gas-phase protolysis CuCl + (CH3)3CNH2 → Cu((CH3)3CNH) + HCl / collision-limit rate theory on r²SCAN-D4//ωB97X-D3(BJ) (remark: the same calculation in ωB97M-V missed its lab check on rates; no saddle was found, and the real rate may be far lower; the pair may be trapped as a complex) / upper bound on log10(k_∞/cm³ molecule⁻¹ s⁻¹) at 100 °C: -26.2 / upper bound on log10(k_∞/cm³ molecule⁻¹ s⁻¹) at 200 °C: -22.7 / upper bound on log10(k_∞/cm³ molecule⁻¹ s⁻¹) at 300 °C: -20.4 / upper bound on log10(k_∞/cm³ molecule⁻¹ s⁻¹) at 400 °C: -18.7
the gas-phase abstraction Ni(dmap)2 + OH → Ni(CH3N(CH3)CHCH(CH3)O)(dmap) + H2O, dmap: 1-dimethylamino-2-propoxide / collision theory for hard spheres 5 Å across (remark: not checked against measurements; no saddle was found, and the real rate may be far lower) / upper bound on log10(k_∞/cm³ molecule⁻¹ s⁻¹) at 100 °C: -9.3 / upper bound on log10(k_∞/cm³ molecule⁻¹ s⁻¹) at 200 °C: -9.2 / upper bound on log10(k_∞/cm³ molecule⁻¹ s⁻¹) at 300 °C: -9.2 / upper bound on log10(k_∞/cm³ molecule⁻¹ s⁻¹) at 400 °C: -9.1
ligand redistribution NbI5(g) + AlCl3(g) → NbClI4(g) + AlCl2I(g) / collision-limit rate theory on PW6B95-D3(BJ)//ωB97X-D3(BJ) (remark: not checked against measurements; no saddle was found, and the real rate may be far lower) / upper bound on log10(k_∞/cm³ molecule⁻¹ s⁻¹) at 100 °C: -10.1 / upper bound on log10(k_∞/cm³ molecule⁻¹ s⁻¹) at 200 °C: -9.9 / upper bound on log10(k_∞/cm³ molecule⁻¹ s⁻¹) at 300 °C: -9.8 / upper bound on log10(k_∞/cm³ molecule⁻¹ s⁻¹) at 400 °C: -9.7
the gas-phase ligand exchange MoBr4 + BH3 → MoHBr3 + BH2Br / collision-limit rate theory on CCSD(T)//ωB97X-D3(BJ) (remark: not checked against measurements; no saddle was found, and the real rate may be far lower) / upper bound on log10(k_∞/cm³ molecule⁻¹ s⁻¹) at 100 °C: -11.6 / upper bound on log10(k_∞/cm³ molecule⁻¹ s⁻¹) at 200 °C: -10.7 / upper bound on log10(k_∞/cm³ molecule⁻¹ s⁻¹) at 300 °C: -10.1 / upper bound on log10(k_∞/cm³ molecule⁻¹ s⁻¹) at 400 °C: -9.7